Simulation summary

gas-phase reaction Hf(CH2Ph)Cl3 → HfCl3 + CH2Ph; PBE0-D3(BJ); d(Hf-C) to the leaving ligand in the reactant: 2.214 angstrom; total bond order to the leaving ligand (Wiberg-Mayer analysis): 0.73; relaxed bond stiffness (inverse compliance) of the bond being cleaved: 164 N/m; q$_{Bader}$(leaving ligand) in the reactant: -0.45 e; bond snapping energy (electronic, unrelaxed fragments): 351 kJ/mol